When removal of a neutral CO fragment from IrI(CO)⁺ in vacuum to leave IrI⁺ is calculated with ωB97M-V//ωB97X-D3(BJ) (remark: not checked against measurements), the 0 K dissociation energy is 2.12 eV.

When the gas-phase dissociation HfCpCl2⁺ → HfCpCl + Cl⁺ is calculated with ωB97M-V//ωB97X-D3(BJ) (remark: not checked against measurements; a ground state's spin is unsure; spin-contaminated), the 0 K dissociation energy is 11.44 eV.

We ran ωB97M-V//ωB97X-D3(BJ) on the unimolecular gas-phase decomposition of the rearranged ReO3H monocation to ReO3⁺ + H (remark: not checked against measurements) and found that its 0 K dissociation energy is 4.43 eV.

We ran ωB97M-V//ωB97X-D3(BJ) on the gas-phase dissociation Mo(MeCp)2⁺ → Mo(MeCp) + MeCp⁺ (remark: not checked against measurements; a ground state's spin is unsure) and found that its 0 K dissociation energy is 7.79 eV.

We ran ωB97M-V//ωB97X-D3(BJ) on the gas-phase dissociation SbI⁺ → Sb + I⁺ (remark: not checked against measurements) and found that its 0 K dissociation energy is 4.31 eV.

When the dissociation of gaseous NbI2⁺ into NbI and I⁺ is calculated with ωB97M-V//ωB97X-D3(BJ) (remark: not checked against measurements; includes a large, rough spin-orbit shift), the 0 K dissociation energy is 5.96 eV.

We ran ωB97M-V//ωB97X-D3(BJ) on the gas-phase dissociation SnCl(NMe2)⁺ → Sn(NMe2)⁺ + Cl (remark: not checked against measurements; a structure keeps a stray imaginary mode) and found that its 0 K dissociation energy is 2.61 eV.

When the gas-phase dissociation Ga(EtCp)Me2⁺ (rearranged) → GaMe2⁺ + EtCp is calculated with ωB97M-V//ωB97X-D3(BJ) (remark: not checked against measurements), the 0 K dissociation energy is 1.44 eV.

When the gas-phase dissociation SnCl3(NHMe)⁻ → SnCl2(NHMe)⁻ + Cl is calculated with ωB97M-V//ωB97X-D3(BJ) (remark: not checked against measurements), the 0 K dissociation energy is 2.23 eV.

We ran ωB97M-V//ωB97X-D3(BJ) on the gas-phase dissociation AlH2(nPr)⁺ → AlH2 + nPr⁺ (rearranged) (remark: not checked against measurements) and found that its 0 K dissociation energy is 1.73 eV.

We ran ωB97M-V//ωB97X-D3(BJ) on the gas-phase dissociation Sn(tBu)(NMe2)3⁺ → Sn(NMe2)3 + tBu⁺ (remark: not checked against measurements) and found that its 0 K dissociation energy is 2.01 eV.

When the gas-phase dissociation Sn(O)Me2⁻ → Sn(O)Me⁻ + CH3 is calculated with ωB97M-V//ωB97X-D3(BJ) (remark: not checked against measurements), the 0 K dissociation energy is 1.32 eV.

We ran ωB97M-V//ωB97X-D3(BJ) on the gas-phase dissociation TaH2F⁻ → TaHF⁻ + H (remark: not checked against measurements; a ground state's spin is unsure) and found that its 0 K dissociation energy is 2.82 eV.

We ran ωB97M-V//ωB97X-D3(BJ) on the gas-phase dissociation TaOF2⁺ → TaF2⁺ + O (remark: not checked against measurements) and found that its 0 K dissociation energy is 6.92 eV.

When the dissociation of HfHCl⁻ into HfCl⁻ and H in the gas phase is calculated with ωB97M-V//ωB97X-D3(BJ) (remark: not checked against measurements), the 0 K dissociation energy is 3.49 eV.

We ran ωB97M-V//ωB97X-D3(BJ) on the gas-phase dissociation Rh(C2H4)(CO)⁻ → Rh(CO)⁻ + C2H4 (remark: not checked against measurements; unsure, as CCSD(T) disagrees) and found that its 0 K dissociation energy is 1.74 eV.

We ran ωB97M-V//ωB97X-D3(BJ) on formation of the NCO⁻ fragment ion from gas-phase TeH(NCO)⁻ by neutral loss of TeH (remark: not checked against measurements) and found that its 0 K dissociation energy is 0.50 eV.

When the dissociation of Ru(CO)3(NH3)⁺ into Ru(CO)2(NH3) and CO⁺ in the gas phase is calculated with ωB97M-V//ωB97X-D3(BJ) (remark: not checked against measurements), the 0 K dissociation energy is 9.30 eV.

When the gas-phase dissociation CClI2⁻ → CI2 + Cl⁻ is calculated with ωB97M-V//ωB97X-D3(BJ) (remark: not checked against measurements), the 0 K dissociation energy is 1.86 eV.

We ran ωB97M-V//ωB97X-D3(BJ) on the breakup of the free SiI⁺ molecular ion into atomic silicon and I⁺ (remark: not checked against measurements) and found that its 0 K dissociation energy is 6.23 eV.

We ran ωB97M-V//ωB97X-D3(BJ) on the gas-phase dissociation GaMe(NCO)⁺ → GaMe + NCO⁺ (remark: not checked against measurements) and found that its 0 K dissociation energy is 7.58 eV.

When the gas-phase dissociation GeH2(OMe)⁺ → GeH(OMe)⁺ + H is calculated with ωB97M-V//ωB97X-D3(BJ) (remark: not checked against measurements), the 0 K dissociation energy is 3.21 eV.

We ran ωB97M-V//ωB97X-D3(BJ) on the dissociation of MoCl6⁻ into MoCl5⁻ and Cl in the gas phase (remark: not checked against measurements; far from the other functionals) and found that its 0 K dissociation energy is 1.66 eV.

We ran ωB97M-V//ωB97X-D3(BJ) on the gas-phase dissociation CuCl(CNMe)⁺ → Cu(CNMe) + Cl⁺ (CNMe: methyl isocyanide) (remark: not checked against measurements; unsure, as CCSD(T) disagrees; the double hybrid and the other functionals disagree) and found that its 0 K dissociation energy is 9.27 eV.

When the gas-phase dissociation MnCp⁺ → Mn⁺ + Cp is calculated with ωB97M-V//ωB97X-D3(BJ) (remark: not checked against measurements), the 0 K dissociation energy is 3.14 eV.

We ran ωB97M-V//ωB97X-D3(BJ) on removal of a neutral NH2 fragment from VO(NH2)⁺ in vacuum to leave VO⁺ (remark: not checked against measurements) and found that its 0 K dissociation energy is 3.12 eV.

We ran ωB97M-V//ωB97X-D3(BJ) on the gas-phase dissociation W(NtBu)2(NMe2)2⁻ → W(NtBu)(NMe2)2 + NtBu⁻ (remark: not checked against measurements) and found that its 0 K dissociation energy is 5.18 eV.

We ran ωB97M-V//ωB97X-D3(BJ) on removal of a neutral NH2 fragment from P(NH2)3⁺ in vacuum to leave P(NH2)2⁺ (remark: not checked against measurements) and found that its 0 K dissociation energy is 1.93 eV.

When the gas-phase dissociation MoFCl4⁺ → MoFCl3⁺ + Cl is calculated with ωB97M-V//ωB97X-D3(BJ) (remark: not checked against measurements), the 0 K dissociation energy is 1.49 eV.

We ran ωB97M-V//ωB97X-D3(BJ) on the gas-phase dissociation GaMe3(OMe2)⁺ → GaMe3⁺ + Me2O (remark: not checked against measurements) and found that its 0 K dissociation energy is 1.33 eV.

When MoOBr2⁻(g) → MoOBr(g) + Br⁻(g) is calculated with ωB97M-V//ωB97X-D3(BJ) (remark: not checked against measurements), the 0 K dissociation energy is 2.80 eV.

We ran ωB97M-V//ωB97X-D3(BJ) on the gas-phase dissociation Rh(thd)(CO)⁺ → Rh(CO) + thd⁺ (rearranged) (thd: 2,2,6,6-tetramethyl-3,5-heptanedionato) (remark: not checked against measurements) and found that its 0 K dissociation energy is 2.14 eV.